First-principles data

DFT-r2SCAN run on tetragonal SnRuSr2O6 (I4/m, no. 87) (remark: doubtful: it includes the strain energy of another functional's geometry) finished: enthalpy of formation = -2.25 eV per atom